Task: estimate the r²SCAN result for the Cs1 O2 Sc4 Sn1 Te2 (001) surface (P4/mmm).
Answer: E_vac − EF 0.8 eV

Q: What does r²SCAN give for the epsilon1-copper germanide (201) surface (Pmmn)?
A: The E_vac − EF is 4.6 eV.
Measurements on Cu3Ge (ε1, orthorhombic, Pmmn) find a work function of 4.47 eV (film, epitaxial on c-plane sapphire, average, calibrated against HOPG, KPFM).

Q: What does r²SCAN give for the Ge3 Si3 Ti10 (101̄2) surface (P6̄2m)?
A: The E_vac − EF is 4.1 eV.

Q: What does r²SCAN give for the Al3 Li1 Pd2 (112̄0) surface (P3̄m1)?
A: The E_vac − EF is 4.0 eV.

Q: What does r²SCAN give for the AlB2-type ThAl₂ (101̄2) surface?
A: The E_vac − EF is 3.5 eV.

Task: estimate the r²SCAN result for the Ge2 Hf2 Ti1 (201) surface (P4/mbm).
Answer: E_vac − EF 4.2 eV

Task: estimate the r²SCAN result for the Al1 Gd1 (121) surface (Pbcm).
Answer: E_vac − EF 3.2 eV

Task: estimate the r²SCAN result for the Co2 Sc1 Si2 Ti1 (101̄) surface (P2₁/c).
Answer: E_vac − EF 4.3 eV

Q: What does r²SCAN give for the C2 Na1 S2 Ta1 Zr2 (011̄8) surface (R3̄m)?
A: The E_vac − EF is 3.6 eV.

Task: estimate the r²SCAN result for the trinickel silicide (0001) surface (P6₃/mmc) (nonmagnetic calculation).
Answer: E_vac − EF 5.1 eV

Q: What does r²SCAN give for the Be2 Cu2 Ni1 (110) surface (I4/mmm) (nonmagnetic calculation)?
A: The E_vac − EF is 5.1 eV.

Q: What does r²SCAN give for the C2 Sc2 W1 (131) surface (C2/c)?
A: The E_vac − EF is 3.5 eV.

Q: What does r²SCAN give for the Pd1 Ra1 Si1 (001) surface (Pnma)?
A: The E_vac − EF is 2.3 eV.

Q: What does r²SCAN give for the (01-18) surface of Ti2BN (R-3m)?
A: The E_vac − EF is 4.0 eV.

Q: What does r²SCAN give for the N12 Pt2 Ti13 (011̄9) surface (P3̄m1)?
A: The E_vac − EF is 3.1 eV.

Task: estimate the r²SCAN result for the Au5 Ca6 (123) surface (Immm).
Answer: E_vac − EF 2.9 eV

Task: estimate the r²SCAN result for the Al8 Re3 Sc1 (101̄1) surface (P6/mmm).
Answer: E_vac − EF 3.7 eV

Task: estimate the r²SCAN result for the Ga24 La4 Pt9 (010) surface (C2/m).
Answer: E_vac − EF 3.9 eV

Task: estimate the r²SCAN+rVV10 result for the Bi8 Rh5 (101̄) surface (P1̄).
Answer: E_vac − EF 4.3 eV

Q: What does r²SCAN give for the Mn2 Pt3 Sb3 Th1 (010) surface (Imm2)?
A: The E_vac − EF is 4.9 eV.

Q: What does r²SCAN give for the Al1 Ru4 Sc1 Si1 Ti1 (103) surface (P4/mmm)?
A: The E_vac − EF is 3.6 eV.

Task: estimate the r²SCAN result for the Al1 Os1 Ru6 Ti6 (513̄) surface (C2/m).
Answer: E_vac − EF 4.6 eV

Task: estimate the r²SCAN result for the In3 O2 Sc5 Sr2 (001) surface (I4/mmm).
Answer: E_vac − EF 2.1 eV

Q: What does r²SCAN give for the Al1 Ni1 Ti1 (211) surface (Imma)?
A: The E_vac − EF is 4.3 eV.

Task: estimate the r²SCAN result for the C2 Na1 Zr6 (0001) surface (R3̄m).
Answer: E_vac − EF 3.1 eV

Q: What does r²SCAN give for the Mn1 Nb1 (210) surface (Pm3̄m) (nonmagnetic calculation)?
A: The E_vac − EF is 4.0 eV.

Task: estimate the r²SCAN result for the Cu2 P1 (111) surface (Fm3̄m).
Answer: E_vac − EF 4.9 eV

Q: What does r²SCAN give for the Ag1 O2 Tl1 (011̄2) surface (R3̄m)?
A: The E_vac − EF is 5.6 eV.

Q: What does GGA-PBEsol give for the (10-11) surface of Mo2ZnN (P63/mmc)?
A: The E_vac − EF is 4.5 eV.

Task: estimate the r²SCAN result for the nickel monosilicide (110) surface (Pmmn) (nonmagnetic calculation).
Answer: E_vac − EF 4.8 eV
In the lab, NiSi (Pnma) shows a work function of 4.84 eV (approximate value).

Task: estimate the r²SCAN+rVV10 result for the Bi2 Pt1 Sr3 (102) surface (Pnma).
Answer: E_vac − EF 2.9 eV

Q: What does GGA-PBEsol give for the (130) surface of MgTi2O4 (Cmcm)?
A: The E_vac − EF is 2.2 eV.